DFT results

[LDA] Cu3Au-type HfIr₃: energy of formation = -0.78 eV/atom
[mBEEF] CaSrGaSi [Amm2] (remark: doubtful: it includes the strain energy of another functional's geometry): energy of formation = -0.48 eV/atom
[TM] FeCo2PdN [P4/mmm]: energy of formation = -0.08 eV/atom
[optB88-vdW] HfZrW₂Ge₂ [I4mm] (remark: doubtful: it includes the strain energy of another functional's geometry): energy of formation = -0.38 eV/atom
[PBEsol] Sc₂ZrTe₄ [Cmmm]: energy of formation = -1.13 eV/atom
[PET-OMAD-S (machine-learned potential)] L12 Ag₃Mg: energy of formation = -0.16 eV/atom
[r2SCAN] Cs₃Ag₂AuCl₆ [C2/m]: energy of formation = -1.34 eV/atom
[TPSS] InAlTe2 [C2/m] (remark: doubtful: it includes the strain energy of another functional's geometry): energy of formation = -0.30 eV/atom